DFT results

[HSE] HgS2O7 (space group P2_1/c, #14): computed least direct gap = 4.70 eV, computed band gap with spin-orbit coupling = 4.58 eV, computed least direct gap with spin-orbit coupling = 4.67 eV
[r²SCAN] Ga2Cu5Ca (space group Immm, #71): energy of formation = -0.1 eV per atom
[HSE] InBaGeF (space group P4/nmm, #129): computed band gap with spin-orbit coupling = 0.00 eV
[r2SCAN+rVV10] C11H18N2O3S2 (space group P-1): mean Bader basin volume (C) = 7.8 Å³, mean Bader basin volume (H) = 6.2 Å³, mean Bader basin volume (O) = 16.4 Å³, mean Bader basin volume (N) = 12.1 Å³, mean Bader basin volume (S) = 27.1 Å³
[r²SCAN] CaLa3Mg4 (space group Pmmm): colour CIELAB (L*) = 81, colour CIELAB (a*) = -1, colour CIELAB (b*) = 4, colour CIELAB (C*) = 4
[HSE] RhRb4O4 (space group I4/m, #87): computed least direct gap = 2.69 eV
[HSE] BiCsGeTe3 (space group P2_1/m, #11): computed band gap = 1.2 eV
[r²SCAN] RuNi3Y2P4 (space group P-4m2, #115): electrons per atom (filled shells, Y 4d) = 2.3, band centre from the Fermi level (filled shells, Y 4d) = -3.66 eV, electrons per atom (filled shells, Ni 3d) = 8.8, band centre from the Fermi level (filled shells, Ni 3d) = -2.93 eV, electrons per atom (filled shells, Ru 4d) = 7.4, band centre from the Fermi level (filled shells, Ru 4d) = -3.08 eV
[r²SCAN] CoHfY2 (space group Pnma, #62): permittivity at 633 nm (ε1) = -0.17, permittivity at 633 nm (ε2) = 20
[r²SCAN] RuNi2Ti3 (space group P4/mmm, #123): states at the Fermi level per eV per atom of its element (Ti 3d) = 0.95, states at the Fermi level per eV per atom of its element (Ni 3d) = 0.65, states at the Fermi level per eV per atom of its element (Ru 4d) = 0.21
[HSE] Be2LiRbCl6 (space group R-3, #148): computed band gap = 7.2 eV
[r2SCAN+rVV10] C21H15BrO (space group P-1, #2): electrons per atom (filled shells, Br 4p) = 5.0, band centre from the valence band top (filled shells, Br 4p) = -2.61 eV
[r²SCAN] ZnPtPd14 (space group Amm2, #38): computed band gap with spin-orbit coupling = 0.00 eV
[r2SCAN+rVV10] ZnRbIF2 (space group Cmcm, #63): energy of formation = -2.2 eV per atom
[r²SCAN] Ga4Pd3MgSr2 (space group P-4m2, #115): states at the Fermi level per eV per atom of its element (Sr 4d) = 0.60, states at the Fermi level per eV per atom of its element (Pd 4d) = 0.26, states at the Fermi level per eV per atom of its element (Ga 4s) = 0.059, states at the Fermi level per eV per atom of its element (Ga 4p) = 0.77
[r2SCAN shifted to the HSE06 gap] Pb2TiO7Se2ClF (space group P2_1, #4): refractive index at long wavelengths = 2.04, electronic permittivity = 4.16, refractive index at 589 nm = 2.10, birefringence at long wavelengths = 0.149, birefringence at 589 nm = 0.166, Abbe number = 25
[r2SCAN+rVV10] ZnS2O6F2 (space group P-3): mean Bader basin volume (Zn) = 8.4 Å³, mean Bader basin volume (S) = 3.6 Å³, mean Bader basin volume (O) = 15.1 Å³, mean Bader basin volume (F) = 14.7 Å³
[r2SCAN+U] Pu2KF6 (space group I4/mmm, #139): interband ε2 (3 eV) = 0.65, interband ε2 (5 eV) = 0.40
[r2SCAN+rVV10 shifted to the HSE06 gap] Re3Se4Cl (space group P-1, #2): computed onset above band gap = 0.20 eV, onset of direct absorption at 10 per μm = 2.06 eV, direct absorption at 589 nm = 13 per μm, efficiency of an ideal solar cell 0.5 μm thick by direct absorption = 21.3 %
[r2SCAN+U] VKCl2F (space group P4/mmm, #123): electron mass (in the ab plane) = 1.1 m_e
[r2SCAN+rVV10] Au6Rb4S5 (space group P-62c, #190): bulk over shear modulus = 2.66, longitudinal sound speed = 2.26 km/s, transverse sound speed = 1.13 km/s, mean sound speed = 1.27 km/s, Debye temperature = 125 K, minimum lattice thermal conductivity = 0.27 W/(m K)
[r²SCAN] GaIr2Y2 (space group C2/c, #15): unscreened plasma energy of free electrons = 2.38 eV, least unscreened plasma energy over polarisations = 1.68 eV, lowest plasmon = 14.02 eV, sunlight absorbed by an opaque piece = 47 %, daylight through a 10 nm film = 28 %, width of hyperbolic range = 0.00 eV
[r²SCAN] ZnPd2Y (space group Pmmn, #59): mean Bader charge (Y) = 1.73 e, mean Bader charge (Pd) = -0.89 e, mean Bader charge (Zn) = 0.04 e
[r2SCAN+U+rVV10] CsAgFe2I8 (space group P-3): hole mass (in the ab plane) = 3.9 m_e, hole mass (along c) = 2.1 m_e